At the HSE06 level, a Si dangling bond (backed by one Ge, one O and one Si) with added SH near the interface of HfO2/SiO2 on Si0.5Ge0.5(001) strained to Si (0.6 Å deep in Si<sub>0.5</sub>Ge<sub>0.5</sub>, from interface 1 at its top (001) face bordering SiO<sub>2</sub>) (remark: one site in one model; shallow levels aren't counted; a lower structure may be missing) shows a stable charge across the gap of Si0.5Ge0.5 of 0.00 e.

At the HSE06 level, interstitial O near the interface of SiO2 on Si0.5Ge0.5(001) strained to Si (8.6 Å into the Si0.5Ge0.5 from interface 1, bonded to 2 Si at charge 0) (remark: one site in one model; shallow levels aren't counted) shows a stable charge across the gap of Si0.5Ge0.5 of 0.00 e.